First-principles data

| Formula | System | Theory | Remark | Transition level above valence band of InAs (0/-1) [eV] |
|---|---|---|---|---|
| In vacancy near the interface of HfO$_2$ on an In-terminated InAs(001) surface | 6.7 Å into the InAs from interface 2, the lower cation-terminated (001) face of InAs against HfO2, at a site bonded to 4 As | TASK | one site in one model; a metastable level in HSE06; the defect moves or rebonds away from this site; a broken-symmetry spin state; the same calculation in HSE06 missed its lab check | 0.50 |